Simulation summary

Zn4SO3 (space group P-43m); HSE06; calculated band gap 1.84 eV
Lu3ScZn2In2 (space group I4mm); PBEsol; calculated band gap 0.00 eV
Zr3N4 (space group R-3m); GW (G0W0@HSE06); calculated band gap 1.78 eV [expt.: Zr3N4 (phase not stated): band gap 2.2 eV (approximate value)]
SbAlPAs (space group Cc); HSE06; calculated band gap 0.00 eV
RbTaAs2 (space group I-42d), constrained to the KTaAs2 lattice; HSE06; calculated band gap 0.79 eV
Ta2WMoP4 (space group P-6m2); PBEsol; calculated band gap 0.00 eV
Ca2Y2AgAuTe6 (space group Amm2), +2% biaxial strain in the (001) plane; HLE16; calculated band gap 1.30 eV
ZrAuIn (space group F-43m), constrained to the TiAuIn lattice; GW (G0W0@HSE06); calculated band gap 0.76 eV